Relaxed structures from a DFT study of these cases:
- an O vacancy with added F near the interface of nitrided SiO2 on the polar faces of 4H-SiC
- an O vacancy near the interface of nitrided SiO2 on the polar faces of 4H-SiC

They can include metastable forms and reference structures, such as a clean host or a free molecule. Learned potentials proposed many of the starting structures, and made any amorphous part.

A periodic cell (C83FH3N13O61Si122, net moment 1 μB), relaxed in r2SCAN:
283
Lattice="11.0972 0 0 -0.4268 11.089 0 -0.4669 -0.38 26.8402" pbc="T T T"
C 7.976 0.715 0.558
C 2.024 2.065 0.715
C 3.274 7.295 0.734
C 0.182 7.957 0.694
C 10.124 2.947 0.805
N 4.998 1.392 0.935
C 1.206 5.071 0.879
N 8.364 8.806 0.895
N 5.391 9.581 0.892
N 10.536 10.983 0.911
N 7.087 3.623 0.989
N 4.185 4.305 0.97
N 9.235 5.835 1.005
C 6.296 6.595 1.004
N 2.441 10.258 0.953
Si 9.721 1.146 1.322
Si 5.003 7.88 1.338
Si 1.978 8.56 1.343
Si 10.033 9.303 1.312
Si 7.091 10.022 1.271
Si 1.569 0.334 1.376
Si 6.672 1.92 1.366
Si 3.752 2.606 1.368
Si 0.758 3.341 1.431
Si 8.767 4.147 1.438
Si 5.837 4.812 1.423
Si 2.934 5.526 1.449
Si 8.033 7.096 1.401
Si 4.128 10.773 1.381
Si -0.173 6.26 1.475
C 9.674 1.147 3.225
C 1.976 8.512 3.243
C 10.114 9.255 3.224
C 7.118 10.043 3.2
C 1.569 0.393 3.263
C 6.7 1.87 3.256
C 3.703 2.609 3.266
C 0.738 3.345 3.3
C 8.824 4.102 3.306
C 5.844 4.843 3.309
C 2.873 5.575 3.313
C -0.13 6.301 3.326
C 7.978 7.075 3.293
C 4.963 7.807 3.252
C 4.128 10.752 3.267
Si 6.266 0.155 3.892
Si 3.277 0.889 3.904
Si 0.29 1.619 3.896
Si 8.398 2.368 3.899
Si 5.418 3.107 3.907
Si 2.444 3.842 3.925
Si 10.539 4.574 3.93
Si 7.547 5.345 3.927
Si 4.574 6.08 3.923
Si 1.58 6.8 3.92
Si 9.683 7.553 3.919
Si 6.688 8.311 3.878
Si 3.688 9.03 3.894
Si 0.709 9.753 3.887
Si 8.826 10.501 3.859
C 6.268 0.151 5.794
C 3.282 0.889 5.798
C 0.292 1.621 5.788
C 8.405 2.365 5.793
C 5.425 3.107 5.798
C 2.44 3.847 5.809
C 10.542 4.582 5.811
C 7.551 5.338 5.811
C 4.573 6.076 5.809
C 1.58 6.805 5.811
C 9.683 7.551 5.806
C 6.689 8.296 5.786
C 3.697 9.023 5.797
C 0.718 9.751 5.785
C 8.828 10.493 5.766
Si 1.574 0.385 6.408
Si 9.682 1.124 6.403
Si 6.7 1.873 6.425
Si 3.721 2.615 6.421
Si 0.729 3.348 6.418
Si 8.827 4.098 6.415
Si 5.846 4.837 6.431
Si 2.869 5.576 6.426
Si -0.134 6.317 6.421
Si 7.973 7.063 6.428
Si 4.986 7.799 6.429
Si 1.997 8.527 6.436
Si 10.11 9.272 6.422
Si 7.122 10.012 6.417
Si 4.133 10.746 6.426
C 1.579 0.379 8.29
C 9.685 1.118 8.284
C 6.702 1.876 8.316
C 3.729 2.617 8.301
C 0.732 3.35 8.299
C 8.824 4.102 8.289
C 5.845 4.834 8.32
C 2.873 5.575 8.306
C -0.137 6.321 8.299
C 7.977 7.058 8.322
C 4.988 7.791 8.321
C 1.999 8.524 8.334
C 10.114 9.274 8.317
C 7.123 10.008 8.312
C 4.135 10.742 8.323
Si -0.121 -0.092 8.944
Si 7.983 0.642 8.944
Si 4.994 1.381 8.949
Si 2.03 2.093 8.898
Si 10.09 2.851 8.878
Si 7.128 3.606 8.946
Si 1.159 5.108 8.902
Si 9.264 5.818 8.943
Si 4.141 4.341 8.957
Si 6.269 6.56 8.954
Si 3.284 7.293 8.966
Si 0.287 8.035 8.963
Si 8.408 8.785 8.95
Si 5.417 9.509 8.956
Si 2.425 10.249 8.964
C 10.085 2.848 10.729
C 7.987 0.646 10.843
C 4.992 1.38 10.845
C 2.043 2.082 10.76
C 7.137 3.61 10.842
C 1.163 5.119 10.764
C 9.27 5.813 10.847
C 8.414 8.791 10.846
C -0.111 -0.084 10.851
C 4.146 4.341 10.867
C 6.275 6.557 10.851
C 3.279 7.283 10.874
C 0.278 8.03 10.873
C 5.414 9.497 10.857
C 2.422 10.243 10.876
Si 0.731 3.347 11.166
Si 1.588 0.407 11.512
Si 9.708 1.156 11.451
Si 6.7 1.885 11.453
Si 3.704 2.613 11.473
Si 8.865 4.076 11.452
Si 5.865 4.834 11.491
Si 2.844 5.553 11.501
Si -0.122 6.289 11.502
Si 7.99 7.06 11.452
Si 4.986 7.763 11.505
Si 1.984 8.509 11.498
Si 10.118 9.293 11.49
Si 7.12 10.011 11.467
Si 4.14 10.739 11.471
C 0.735 3.34 12.891
C 6.686 1.894 13.323
C 8.001 7.07 13.318
C 9.726 1.182 13.352
C 3.69 2.623 13.382
C 8.903 4.061 13.373
C 5.907 4.843 13.408
C 2.827 5.514 13.438
C 4.971 7.733 13.428
C 1.971 8.499 13.383
C 10.116 9.325 13.402
C 7.114 10.019 13.355
C 4.14 10.724 13.361
C 1.592 0.428 13.503
C -0.126 6.265 13.458
Si 0.36 1.85 13.915
Si 8.407 2.369 13.944
Si 2.215 3.748 13.904
Si -0.372 4.395 13.918
Si 7.666 5.343 13.942
Si 3.689 8.996 13.938
Si 6.26 0.169 13.957
Si 3.334 0.898 14.012
Si 5.425 3.137 14.001
Si 9.681 7.596 13.974
Si 6.701 8.274 13.987
Si 8.807 10.565 13.963
Si 4.553 5.973 14.069
Si 1.572 6.746 14.091
Si 0.723 9.756 14.084
C 0.738 3.312 15.213
H 6.713 8.268 15.469
O 3.636 0.973 15.636
O 8.388 2.2 15.585
O 7.964 5.465 15.557
O 3.501 8.96 15.563
O 8.559 10.748 15.602
N 6.306 0.412 15.702
O 4.548 5.683 15.71
N 9.518 7.791 15.689
N 5.379 3.106 15.763
N 0.751 9.444 15.834
N 1.648 6.812 15.869
Si 7.926 0.762 16.214
Si 5.057 1.463 16.294
H 0.723 3.286 16.302
Si 2.15 8.453 16.306
Si 8.999 6.335 16.449
Si 5.012 4.497 16.743
O 10.372 5.46 16.721
Si -0.603 8.788 16.716
Si 0.634 6.267 17.182
O 6.121 5.181 17.722
O 0.054 7.695 17.737
O 7.921 0.876 17.796
O 3.92 3.921 17.841
O 8.226 6.788 17.765
O 2.624 8.436 17.83
O 9.791 9.706 17.848
O 4.891 1.491 17.906
Si 6.877 6.356 18.53
O 1.215 5.668 18.598
O 5.961 7.681 18.714
Si 4.005 2.573 18.752
O 0.286 0.665 18.89
O 2.521 2 19.024
Si 7.634 0.384 19.3
O 6.031 10.349 19.341
Si 10.025 10.468 19.25
Si 2.49 8.864 19.367
O 2.089 10.429 19.38
Si 1.735 0.74 19.617
O 9.006 -0.269 19.806
Si 5.549 8.845 19.765
O 7.445 5.805 19.934
O 10.172 6.174 20.034
Si 0.709 6.383 20.007
O 3.96 8.783 20.025
O 1.445 7.848 20.089
O 7.438 1.727 20.175
O 4.708 2.764 20.181
O -0.368 9.791 20.587
Si 8.837 5.523 20.711
O 8.905 3.901 20.895
O 1.449 0.824 21.226
O 6.259 8.465 21.162
Si 7.92 2.704 21.384
O 1.191 5.695 21.396
Si 5.123 2.514 21.715
Si 0.225 10.634 21.867
O 6.52 3.311 21.973
O 5.449 0.976 22.135
O 8.694 6.22 22.15
O 7.574 10.499 22.165
O 8.703 1.863 22.532
Si 6.655 9.229 22.514
O 3.865 2.935 22.625
O 10.535 0.014 22.803
O 1.263 9.842 22.836
Si 8.989 0.346 23.029
Si 1.304 5.76 23.002
O 6.363 5.852 23.326
O 5.352 9.751 23.314
Si 7.78 6.652 23.382
O 7.492 8.229 23.427
Si 5.295 0.184 23.544
O 1.746 4.281 23.459
O 2.455 6.797 23.489
O -0.06 6.157 23.765
O 3.733 0.169 23.873
Si 3.1 3.543 23.899
Si 2.07 10.282 24.183
O 4.172 4.596 24.494
O 8.627 0.014 24.59
Si 5.345 5.676 24.557
O 8.588 6.413 24.747
O 6.141 0.863 24.77
Si 3.083 7.426 24.837
O 4.69 7.133 24.859
O 2.684 8.978 24.906
O 2.612 2.481 25.015
Si 10.107 6.031 25.091
O 1.541 0.058 25.16
O -0.075 2.086 25.215
O 8.262 2.37 25.356
Si 7.595 0.868 25.524
O 10.023 4.442 25.453
Si 1.414 1.597 25.679
F 6.29 5.131 25.701
Si 9.737 2.891 25.824
O -0.362 7.155 26.121
O 2.518 6.671 26.16
H 0.793 4.699 26.63

A periodic cell (C83FH3N13O61Si122, charge -1), relaxed in r2SCAN:
283
Lattice="11.0972 0 0 -0.4268 11.089 0 -0.4669 -0.38 26.8402" pbc="T T T"
C 7.993 0.71 0.551
C 2.036 2.052 0.724
C 3.325 7.289 0.726
C 0.243 7.946 0.705
C 10.141 2.937 0.802
C 6.329 6.562 0.779
N 5.019 1.383 0.928
C 1.223 5.058 0.874
N 8.385 8.801 0.883
N 5.421 9.562 0.88
N 10.557 10.97 0.904
N 7.113 3.622 0.958
N 4.198 4.294 0.958
N 9.261 5.823 0.999
N 2.467 10.248 0.951
Si 9.74 1.134 1.31
Si 5.874 4.878 1.337
Si 7.977 7.058 1.33
Si 5.097 7.799 1.29
Si 2.025 8.545 1.346
Si 10.049 9.281 1.291
Si 7.112 10.004 1.252
Si 1.591 0.317 1.373
Si 6.691 1.928 1.35
Si 3.778 2.606 1.359
Si 0.774 3.332 1.429
Si 8.782 4.146 1.424
Si 2.963 5.516 1.424
Si 4.164 10.75 1.369
Si -0.16 6.25 1.475
C 9.694 1.136 3.218
C 6.72 1.865 3.244
C 4.99 7.799 3.233
C 2.007 8.502 3.244
C 10.139 9.241 3.212
C 7.14 10.034 3.191
C 1.589 0.379 3.261
C 3.722 2.598 3.26
C 0.755 3.336 3.298
C 8.842 4.093 3.297
C 5.863 4.832 3.271
C 2.893 5.567 3.299
C -0.108 6.29 3.326
C 8.002 7.066 3.264
C 4.152 10.741 3.26
Si 8.847 10.486 3.841
Si 6.289 0.146 3.874
Si 3.301 0.878 3.89
Si 0.31 1.607 3.885
Si 8.416 2.361 3.883
Si 5.44 3.113 3.881
Si 2.466 3.836 3.909
Si 10.553 4.565 3.919
Si 7.556 5.344 3.896
Si 4.605 6.072 3.892
Si 1.604 6.789 3.907
Si 9.69 7.539 3.896
Si 6.709 8.292 3.851
Si 3.725 9.011 3.877
Si 0.732 9.737 3.874
C 6.285 0.142 5.785
C 3.299 0.879 5.791
C 0.309 1.611 5.782
C 8.421 2.354 5.784
C 5.441 3.098 5.785
C 2.456 3.838 5.8
C 10.557 4.572 5.805
C 7.565 5.329 5.796
C 4.59 6.066 5.795
C 1.598 6.795 5.804
C 9.7 7.541 5.796
C 6.707 8.286 5.774
C 3.716 9.014 5.79
C 0.735 9.74 5.779
C 8.846 10.483 5.757
Si 1.591 0.374 6.395
Si 9.697 1.113 6.389
Si 6.713 1.865 6.407
Si 3.739 2.606 6.405
Si 0.744 3.339 6.404
Si 8.839 4.09 6.397
Si 5.862 4.828 6.41
Si 2.888 5.567 6.41
Si -0.119 6.309 6.406
Si 7.988 7.053 6.408
Si 5.004 7.788 6.41
Si 2.016 8.518 6.422
Si 10.126 9.259 6.406
Si 7.137 10 6.399
Si 4.15 10.735 6.411
C 1.592 0.369 8.283
C 9.697 1.108 8.276
C 6.714 1.867 8.307
C 3.741 2.607 8.293
C 0.743 3.34 8.293
C 8.835 4.093 8.28
C 5.856 4.825 8.311
C 2.885 5.566 8.298
C -0.125 6.311 8.291
C 7.989 7.047 8.313
C 5 7.781 8.313
C 2.012 8.514 8.328
C 10.126 9.264 8.309
C 7.135 9.998 8.304
C 4.147 10.732 8.316
Si -0.11 -0.102 8.932
Si 7.993 0.633 8.931
Si 5.005 1.371 8.937
Si 2.042 2.083 8.886
Si 10.1 2.842 8.865
Si 7.138 3.597 8.932
Si 4.153 4.331 8.944
Si 1.171 5.099 8.89
Si 9.274 5.808 8.93
Si 6.28 6.55 8.941
Si 8.419 8.775 8.937
Si 5.428 9.498 8.943
Si 3.296 7.283 8.955
Si 0.298 8.025 8.951
Si 2.437 10.239 8.953
C 10.092 2.839 10.721
C -0.104 -0.094 10.845
C 7.994 0.636 10.835
C 4.999 1.369 10.839
C 2.05 2.072 10.754
C 7.144 3.6 10.834
C 1.171 5.11 10.758
C 9.277 5.804 10.84
C 6.281 6.548 10.844
C 8.42 8.781 10.838
C 4.153 4.332 10.86
C 3.285 7.274 10.87
C 0.285 8.021 10.867
C 5.42 9.487 10.851
C 2.429 10.232 10.871
Si 0.738 3.338 11.157
Si 9.714 1.147 11.439
Si 6.706 1.876 11.443
Si 8.87 4.067 11.441
Si 7.995 7.05 11.441
Si 1.595 0.397 11.503
Si 3.711 2.603 11.463
Si 5.87 4.825 11.48
Si 2.851 5.544 11.493
Si -0.116 6.279 11.492
Si 4.992 7.755 11.496
Si 1.989 8.498 11.492
Si 10.123 9.283 11.48
Si 7.126 10.002 11.456
Si 4.146 10.728 11.464
C 0.738 3.331 12.884
C 9.73 1.173 13.344
C 6.689 1.886 13.316
C 8.002 7.06 13.31
C 7.116 10.011 13.348
C 3.693 2.613 13.377
C 8.905 4.053 13.369
C 5.908 4.834 13.4
C 2.83 5.506 13.439
C 4.972 7.725 13.425
C 1.971 8.487 13.383
C 10.116 9.314 13.397
C 4.141 10.713 13.359
C 1.595 0.418 13.501
C -0.126 6.255 13.454
Si 6.261 0.16 13.948
Si 0.363 1.841 13.907
Si 8.411 2.36 13.935
Si 2.218 3.738 13.898
Si -0.37 4.385 13.911
Si 7.664 5.334 13.933
Si 3.687 8.985 13.94
Si 3.337 0.889 14.008
Si 5.428 3.129 13.994
Si 9.678 7.586 13.97
Si 6.703 8.267 13.979
Si 8.809 10.556 13.953
Si 4.558 5.965 14.065
Si 1.569 6.733 14.092
Si 0.721 9.746 14.081
C 0.74 3.302 15.206
H 6.715 8.263 15.46
O 3.641 0.969 15.635
O 8.392 2.19 15.579
O 7.94 5.46 15.553
O 3.487 8.944 15.566
O 8.561 10.738 15.593
N 6.306 0.405 15.695
O 4.564 5.681 15.711
N 9.497 7.783 15.686
N 5.385 3.102 15.759
N 0.735 9.43 15.835
N 1.628 6.795 15.875
Si 7.926 0.751 16.204
Si 5.062 1.46 16.291
H 0.725 3.277 16.296
Si 2.133 8.436 16.306
Si 8.976 6.326 16.448
Si 5.019 4.492 16.744
O 10.349 5.449 16.708
Si -0.626 8.783 16.716
Si 0.602 6.258 17.189
O 6.122 5.16 17.745
O 0.022 7.686 17.738
O 7.914 0.859 17.785
O 3.91 3.918 17.827
O 8.219 6.761 17.78
O 2.593 8.406 17.834
O 4.901 1.499 17.905
O 9.76 9.694 17.852
O 1.137 5.651 18.618
Si 6.871 6.341 18.559
Si 3.987 2.57 18.741
O 5.947 7.667 18.706
O 0.259 0.659 18.86
O 2.502 1.975 18.958
Si 9.997 10.47 19.248
Si 7.607 0.38 19.29
O 6.015 10.333 19.333
Si 2.456 8.843 19.369
O 2.052 10.409 19.362
Si 1.713 0.732 19.581
O 8.984 -0.251 19.813
Si 5.524 8.829 19.759
O 7.43 5.82 19.977
Si 0.665 6.366 20.042
O 3.933 8.777 20.009
O 7.393 1.734 20.143
O 1.412 7.831 20.099
O 4.635 2.764 20.194
O 10.123 6.199 20.155
O -0.387 9.81 20.585
Si 8.785 5.517 20.816
O 8.879 3.885 20.929
O 1.434 0.848 21.185
O 6.22 8.435 21.152
Si 7.874 2.686 21.38
O 1.19 5.639 21.39
Si 5.086 2.536 21.723
O 6.486 3.338 21.941
Si 0.217 10.666 21.855
O 5.451 1 22.123
O 7.647 10.326 22.202
F 4.627 5.73 22.337
O 8.57 6.132 22.286
O 8.604 1.78 22.507
Si 6.598 9.153 22.534
O 3.863 2.93 22.683
O 10.537 0.058 22.793
O 1.268 9.886 22.812
Si 8.971 0.288 23.03
Si 1.275 5.735 22.999
O 5.313 9.784 23.269
Si 5.287 0.213 23.536
O 1.777 4.293 23.498
O 2.294 6.876 23.491
O 7.232 8.065 23.494
Si 7.781 6.572 23.616
O -0.117 6.081 23.725
O 3.724 0.213 23.866
O 6.598 5.53 23.947
Si 5.023 5.759 23.882
Si 3.119 3.548 23.97
Si 2.059 10.326 24.173
O 4.613 7.205 24.477
O 8.623 -0.018 24.594
O 4.194 4.579 24.61
O 6.152 0.862 24.759
Si 3.044 7.483 24.786
O 8.728 6.642 24.891
O 2.651 9.031 24.911
O 1.513 0.079 25.143
O 2.62 2.476 25.058
Si 10.182 6.041 25.133
O -0.061 2.119 25.211
O 8.282 2.351 25.337
O 9.981 4.452 25.447
Si 7.604 0.857 25.528
Si 1.408 1.604 25.701
Si 9.739 2.895 25.828
O 2.646 6.694 26.135
O -0.177 7.113 26.135
H 0.806 4.677 26.624

A periodic cell (C83FH3N13O61Si122, net moment 1 μB), relaxed in r2SCAN:
283
Lattice="11.0972 0 0 -0.4268 11.089 0 -0.4669 -0.38 26.8402" pbc="T T T"
C 7.988 0.709 0.547
C 2.027 2.055 0.72
C 3.311 7.294 0.721
C 0.24 7.951 0.698
C 10.134 2.944 0.797
N 5.011 1.384 0.924
C 1.224 5.059 0.868
C 6.325 6.571 0.908
N 8.387 8.801 0.88
N 5.412 9.57 0.878
N 2.459 10.254 0.95
N 10.552 10.977 0.9
N 7.104 3.62 0.954
N 4.194 4.29 0.958
N 9.262 5.832 0.997
Si 9.734 1.14 1.31
Si 6.686 1.913 1.348
Si 5.034 7.866 1.322
Si 2.01 8.556 1.348
Si 10.059 9.294 1.29
Si 7.111 10.016 1.257
Si 1.583 0.325 1.373
Si 3.762 2.595 1.359
Si 0.769 3.334 1.428
Si 8.785 4.143 1.427
Si 5.848 4.8 1.38
Si 2.953 5.519 1.431
Si 8.055 7.089 1.365
Si 4.146 10.765 1.37
Si -0.146 6.254 1.472
C 9.689 1.14 3.214
C 6.715 1.867 3.239
C 4.989 7.796 3.235
C 2.001 8.504 3.241
C 10.134 9.244 3.208
C 7.136 10.036 3.187
C 1.583 0.383 3.258
C 3.716 2.6 3.256
C 0.75 3.338 3.295
C 8.836 4.096 3.294
C 5.859 4.842 3.277
C 2.888 5.569 3.298
C -0.113 6.292 3.321
C 7.987 7.067 3.266
C 4.147 10.744 3.256
Si 8.844 10.492 3.845
Si 6.282 0.15 3.879
Si 3.293 0.879 3.895
Si 0.304 1.61 3.888
Si 8.412 2.361 3.887
Si 5.431 3.103 3.888
Si 2.458 3.836 3.915
Si 10.551 4.566 3.923
Si 7.558 5.339 3.909
Si 4.59 6.072 3.906
Si 1.598 6.792 3.913
Si 9.695 7.544 3.902
Si 6.706 8.305 3.864
Si 3.711 9.021 3.884
Si 0.727 9.743 3.879
C 6.28 0.145 5.782
C 3.294 0.881 5.79
C 0.303 1.613 5.78
C 8.416 2.357 5.782
C 5.436 3.102 5.782
C 2.45 3.84 5.799
C 10.552 4.574 5.803
C 7.56 5.331 5.796
C 4.584 6.068 5.795
C 1.592 6.796 5.803
C 9.692 7.542 5.791
C 6.701 8.289 5.773
C 3.712 9.014 5.787
C 0.73 9.741 5.777
C 8.841 10.486 5.754
Si 1.585 0.376 6.4
Si 9.693 1.116 6.394
Si 6.71 1.868 6.413
Si 3.732 2.608 6.411
Si 0.739 3.341 6.41
Si 8.835 4.091 6.404
Si 5.856 4.83 6.419
Si 2.88 5.568 6.417
Si -0.125 6.309 6.411
Si 7.982 7.055 6.417
Si 4.998 7.79 6.419
Si 2.01 8.519 6.428
Si 10.12 9.263 6.412
Si 7.133 10.005 6.406
Si 4.145 10.738 6.417
C 1.586 0.371 8.282
C 9.692 1.11 8.275
C 6.708 1.869 8.306
C 3.736 2.609 8.291
C 0.738 3.342 8.292
C 8.829 4.094 8.279
C 5.851 4.827 8.31
C 2.88 5.568 8.297
C -0.131 6.314 8.29
C 7.984 7.049 8.312
C 4.995 7.783 8.312
C 2.007 8.516 8.326
C 10.121 9.265 8.307
C 7.129 10 8.302
C 4.142 10.734 8.314
Si -0.115 -0.1 8.937
Si 7.988 0.635 8.935
Si 5 1.373 8.941
Si 2.037 2.085 8.89
Si 10.095 2.844 8.87
Si 7.133 3.598 8.937
Si 4.147 4.333 8.95
Si 1.166 5.101 8.895
Si 9.269 5.81 8.935
Si 6.274 6.552 8.946
Si 8.414 8.777 8.942
Si 5.423 9.5 8.948
Si 3.29 7.285 8.96
Si 0.293 8.027 8.955
Si 2.432 10.241 8.958
C 10.087 2.841 10.721
C -0.109 -0.093 10.844
C 7.989 0.638 10.834
C 4.993 1.371 10.838
C 2.045 2.073 10.753
C 7.139 3.602 10.834
C 1.166 5.111 10.758
C 9.272 5.805 10.839
C 6.276 6.55 10.844
C 8.415 8.783 10.838
C 4.147 4.333 10.86
C 3.28 7.276 10.869
C 0.28 8.022 10.866
C 5.415 9.489 10.851
C 2.424 10.234 10.871
Si 0.733 3.339 11.16
Si 9.709 1.149 11.443
Si 6.701 1.877 11.447
Si 8.866 4.069 11.446
Si 7.99 7.052 11.445
Si 1.589 0.399 11.508
Si 3.705 2.605 11.467
Si 5.865 4.827 11.484
Si 2.846 5.545 11.498
Si -0.121 6.281 11.497
Si 4.987 7.756 11.501
Si 1.984 8.5 11.496
Si 10.118 9.284 11.484
Si 7.121 10.004 11.46
Si 4.141 10.73 11.468
C 0.733 3.332 12.886
C 9.725 1.175 13.344
C 6.684 1.887 13.317
C 7.997 7.062 13.311
C 7.112 10.012 13.348
C 3.688 2.614 13.377
C 8.9 4.054 13.37
C 5.903 4.835 13.4
C 2.825 5.507 13.439
C 4.967 7.727 13.425
C 1.966 8.489 13.383
C 10.111 9.315 13.397
C 4.137 10.714 13.359
C 1.59 0.419 13.501
C -0.131 6.257 13.454
Si 0.358 1.842 13.909
Si 8.405 2.361 13.937
Si 2.213 3.739 13.901
Si -0.375 4.387 13.914
Si 7.658 5.335 13.935
Si 3.682 8.986 13.942
Si 6.256 0.162 13.951
Si 3.333 0.89 14.01
Si 5.423 3.13 13.997
Si 9.672 7.587 13.973
Si 6.698 8.268 13.981
Si 8.805 10.557 13.955
Si 4.553 5.966 14.068
Si 1.564 6.735 14.093
Si 0.716 9.747 14.084
C 0.735 3.303 15.207
H 6.709 8.265 15.463
O 3.636 0.969 15.635
O 8.388 2.191 15.579
O 7.933 5.462 15.554
O 3.481 8.945 15.567
O 8.557 10.739 15.594
N 6.303 0.406 15.696
O 4.561 5.682 15.711
N 9.49 7.784 15.688
N 5.38 3.103 15.759
N 0.73 9.43 15.836
N 1.624 6.795 15.874
Si 7.923 0.752 16.206
Si 5.058 1.461 16.293
H 0.721 3.277 16.297
Si 2.128 8.436 16.307
Si 8.971 6.325 16.449
Si 5.014 4.492 16.746
O 10.345 5.448 16.702
Si -0.632 8.783 16.718
Si 0.597 6.257 17.186
O 6.119 5.156 17.747
O 0.017 7.684 17.738
O 7.912 0.86 17.787
O 3.904 3.918 17.827
O 8.218 6.755 17.785
O 2.589 8.4 17.834
O 4.897 1.499 17.907
O 9.755 9.695 17.854
O 1.13 5.648 18.616
Si 6.868 6.337 18.559
Si 3.981 2.571 18.739
O 5.942 7.663 18.704
O 0.252 0.661 18.869
O 2.498 1.975 18.962
Si 7.601 0.376 19.288
O 6.009 10.33 19.33
Si 9.99 10.47 19.251
Si 2.451 8.841 19.367
O 2.044 10.406 19.359
Si 1.709 0.73 19.581
O 8.977 -0.253 19.818
Si 5.517 8.826 19.752
O 7.425 5.82 19.983
Si 0.662 6.365 20.037
O 3.927 8.775 20.01
O 7.381 1.726 20.149
O 1.407 7.829 20.101
O 4.631 2.767 20.193
O 10.121 6.195 20.168
O -0.394 9.806 20.589
Si 8.781 5.507 20.812
O 8.876 3.875 20.923
O 6.213 8.434 21.148
O 1.44 0.841 21.19
Si 7.87 2.68 21.376
O 1.197 5.636 21.385
Si 5.086 2.533 21.716
O 6.485 3.333 21.948
Si 0.216 10.661 21.852
O 5.442 0.996 22.123
O 7.652 10.313 22.213
F 4.649 5.764 22.339
O 8.56 6.1 22.295
O 8.599 1.775 22.51
Si 6.592 9.147 22.528
O 3.866 2.934 22.683
O 10.542 0.058 22.8
O 1.263 9.877 22.817
Si 8.975 0.284 23.026
Si 1.28 5.732 22.988
O 5.312 9.778 23.276
Si 5.282 0.209 23.531
O 1.771 4.292 23.505
O 2.314 6.863 23.49
O 7.21 8.047 23.491
Si 7.777 6.563 23.614
O -0.106 6.094 23.723
O 3.722 0.207 23.878
Si 5.023 5.758 23.882
Si 3.116 3.545 23.964
O 6.596 5.528 23.999
Si 2.053 10.321 24.171
O 4.62 7.189 24.535
O 8.63 -0.012 24.598
O 4.19 4.581 24.61
O 6.147 0.86 24.76
Si 3.039 7.482 24.786
O 8.728 6.65 24.893
O 2.643 9.025 24.919
O 1.51 0.076 25.149
O 2.621 2.479 25.063
Si 10.184 6.05 25.121
O -0.065 2.124 25.21
O 8.272 2.36 25.343
Si 7.601 0.86 25.513
O 9.978 4.463 25.452
Si 1.405 1.604 25.691
Si 9.735 2.902 25.818
O 2.636 6.69 26.141
O -0.177 7.118 26.134
H 0.807 4.679 26.618
